crystal & space group & functional & result \\
\hline
TlSc$_{2}$S$_{3}$ & No. 164 & r2SCAN+rVV10 & density 5.01 g/cm³; cohesive energy 5.12 eV/atom; states at Fermi level 0.41 per eV per atom \\
ThOs$_{2}$P$_{2}$ & No. 154 & r2SCAN meta-GGA & density 12.42 g/cm³; energy above competing phases -36 meV/atom; cohesive energy 6.71 eV/atom \\
Mg$_{2}$CdTe$_{3}$ & No. 131 & r2SCAN+rVV10 & density 3.58 g/cm³; energy above competing phases 147 meV/atom; cohesive energy 2.79 eV/atom \\
Mg$_{4}$HfRu$_{6}$As$_{6}$ & No. 229 & r2SCAN meta-GGA & density 7.94 g/cm³; cohesive energy 4.39 eV/atom; states at Fermi level 0.385 per eV per atom \\
KBaSr$_{2}$CdAsS$_{3}$ & No. 6 & r2SCAN meta-GGA & density 3.93 g/cm³; cohesive energy 3.90 eV/atom \\
ordered Ta$_{0.8}$Nb$_{0.2}$C & No. 194 & r2SCAN meta-GGA & density 13.08 g/cm³; energy above competing phases 7 meV/atom; cohesive energy 8.31 eV/atom; states at Fermi level 0.35 per eV per atom \\
TiTaAl$_{2}$ & No. 139 & r2SCAN meta-GGA & density 7.24 g/cm³; cohesive energy 5.34 eV/atom; states at Fermi level 0.585 per eV per atom \\
Ba$_{2}$ZrSe$_{2}$S$_{2}$ & No. 62 & r2SCAN meta-GGA & density 4.28 g/cm³; energy above competing phases 146 meV/atom; cohesive energy 5.01 eV/atom \\
Sc$_{5}$Ni$_{8}$B$_{6}$C$_{7}$ & No. 139 & r2SCAN meta-GGA & density 5.36 g/cm³; energy above competing phases 44 meV/atom; cohesive energy 6.16 eV/atom; states at Fermi level 0.46 per eV per atom \\
PdCuSb$_{2}$ & No. 164 & r2SCAN meta-GGA & density 8.55 g/cm³; energy above competing phases 44 meV/atom; cohesive energy 3.47 eV/atom; states at Fermi level 0.40 per eV per atom \\
LiThO$_{2}$ & No. 166 & r2SCAN meta-GGA & density 8.17 g/cm³; energy above competing phases 517 meV/atom; cohesive energy 5.93 eV/atom; states at Fermi level 0.11 per eV per atom \\
Mg3Be8Al6Si2N16 & P-3m1 & r2SCAN meta-GGA & density 3.12 g/cm³; energy above competing phases 83 meV/atom; cohesive energy 5.40 eV/atom \\